DFT results

## ZnGeClF3 (P213)
HSE06 results
calculated least direct gap: 5.53 eV
density: 2.72 g/cm³
energy above competing phases: 41 meV/atom

## sulvanite-type Cu3TaTe4, temperature: 300
Boltzmann equation in r2SCAN+rVV10 results
mean lattice thermal conductivity at 300 K by the Boltzmann equation in r2SCAN: 5.05 W/(m K)
lattice thermal conductivity in its worst direction at 300 K by the Boltzmann equation in r2SCAN: 5.05 W/(m K)
ratio of the best direction's lattice thermal conductivity to the worst's at 300 K by the Boltzmann equation in r2SCAN: 1.00
mean width of the phonons, as a share of their frequency, at 300 K by the Boltzmann equation in r2SCAN: 1.03 %
share of the lattice thermal conductivity that is tunnelling between modes at 300 K by the Boltzmann equation in r2SCAN: 1.04 %